DFT results

Compound & Symmetry & System & Theory & Result \\
\hline
LaHo3(OH)12 & P-6 & - & DFT-r2SCAN & density 5.60 g/cm³; energy above competing phases 8 meV/atom \\
CaBi2S4 & R-3m & - & DFT-HSE06 & calculated least direct gap 2.37 eV; density 5.04 g/cm³; energy above competing phases 32 meV/atom \\
CuPaO3 & C2/m & - & DFT-r2SCAN & bulk modulus 52 GPa \\
LuCoSi & Pnma & (1 0 2) surface & DFT-r2SCAN & surface energy 1.74 J/m² \\